Computed values

[r2SCAN+rVV10] adsorbed NH3 on alpha-quartz SiO2(0001), 9.7 geminal SiOH/nm², coverage 0.70 per nm², intact: O-H(surf)···N hydrogen bond length (shortest, H···N) = 1.58 Å, largest change in N-H bond length on adsorption = 0.005 Å